Computed values

Yb-Pt compound YbPt (space group Pm-3m, no. 221) / r2SCAN+rVV10 / mass density 15.30 g/cm³ / E_compound − E_competing phases 17 meV atom⁻¹ / E_coh 5.35 eV atom⁻¹ / Fermi-level density of states 2.20 per eV per atom
SmCu2Si2 (space group I4/mmm) / r²SCAN / mass density 6.91 g/cm³ / E_compound − E_competing phases -88 meV atom⁻¹ / Fermi-level density of states 0.24 per eV per atom
scandium iridium phosphide (ScIr6P4) (space group P-6, no. 174) / r²SCAN / mass density 13.74 g/cm³ / E_compound − E_competing phases 90 meV atom⁻¹ / E_coh 6.15 eV atom⁻¹ / Fermi-level density of states 0.39 per eV per atom
magnesium nickel boride (Mg2Ni5B2) (space group R-3m, no. 166) / r²SCAN / mass density 6.03 g/cm³ / E_compound − E_competing phases 34 meV atom⁻¹ / E_coh 4.63 eV atom⁻¹ / Fermi-level density of states 0.47 per eV per atom